Calculated properties

HSE06 hybrid DFT run on TaVO4 in I41md, (110) surface, ending in 2 O over TaV, from the bulk band edges finished: E_vac − E_VBM = 7.36 eV
r2SCAN meta-GGA run on CaPd₅P₂ in #71, (011) facet, outermost layer Pd, subsurface P finished: electron work function = 4.50 eV
r2SCAN+U+rVV10 run on CdI2-type CoBr₂, (0001) facet, outermost layer Br, subsurface Co finished: surface energy γ = 0.12 J/m²
r2SCAN meta-GGA run on C40 TaSi₂ in #180, (0001) facet, outermost layer TaSi₂, subsurface TaSi₂ finished: direction-averaged surface stress (tensile positive) = 4.0 N/m
r2SCAN meta-GGA run on W5Mo in Cmmm, (001) surface, ending in W2Mo over 3 W and, on the other side, ending in 3 W over W2Mo finished: mean surface energy γ = 3.45 J/m², azimuthally averaged mean surface stress (tensile > 0) = 4.3 N/m
r2SCAN+rVV10 with HSE06 band edges run on Ba₅Se₄S in #71, K dopant on a Ba site, 2a site (0, 0, 0), most favorable growth conditions for the defect (remark: further charges may be stable) finished: E_form (EF at midgap) = -0.14 eV
r2SCAN with HSE06 band edges run on YSc₃O₆ in #11, Sc vacancy, at (0.45, 0.25, 0.33) on a 2e lattice site (remark: further charges may be stable) finished: 300 K emission peak width (FWHM) for capture of a CBM electron by the -2 charge state = 0.67 eV
r2SCAN meta-GGA run on Pt₀.₇₄₆Fe₀.₂₅₄ in #225, random alloy finished: average NN distance d(Fe–Fe) = 2.83 Å, average iron–platinum nearest-neighbour (NN) separation = 2.70 Å, average NN distance d(Pt–Pt) = 2.78 Å